DFT results

The point defect Al(Mg) in ordered Mg₀.₂₅Zn₀.₇₅S (space group I4̄2m, no. 121) was studied in r²SCAN with HSE06 band edges, where its charge-state transition level (+/0) referenced to the VBM equals 3.57 eV and its charge-state transition level (+/0) under the CBM equals 0.05 eV. The point defect N(Te) in GaTeCl (space group Pnnm, no. 58) was studied in DD-RSH-CAM (remark: further charges may be stable), where its charge-state transition level (0/−) referenced to the VBM equals 1.06 eV and its charge-state transition level (0/−) under the CBM equals 2.54 eV.